| Compound | Symmetry | Case | Method | Voronoi spin population of the atom [electrons] |
|---|---|---|---|---|
| ordered Hf0.5Zr0.5O2 | Pc | nearest-neighbor C_{O}–Si_{Hf} pair, polar orthorhombic phase, Hf and Zr in alternate (001) planes, charge +1, spin 1/2, on the O site with 2 Hf and 1 Zr at a mean 2.11 Å, about C1 symmetry, nucleus: Zr with 7 O at 2.02 to 2.87 Å and 1 C at 2.45 Å, 2.45 Å from the atom with the most spin | r2SCAN on HSE06 geometries | -0.012 |